Computed values

| Crystal | Functional | Remark | Enthalpy change from reactants to products at 298 K [kJ/mol] |
|---|---|---|---|
| gas-phase oxidative addition WCp2 + Cl2 → WCp2Cl2 | PW6B95-D3(BJ)//ωB97X-D3(BJ) | the same calculation in ωB97M-V missed its lab check on transition metals' reaction enthalpies; strong spin-orbit coupling is left out | -455.2 |
| the gas-phase ligand exchange Sn(CH3)4 + Si(CH3)3(N(CH3)2) → Sn(N(CH3)2)(CH3)3 + Si(CH3)4 | r2SCAN-D4//ωB97X-D3(BJ) | not checked against measurements | 34.5 |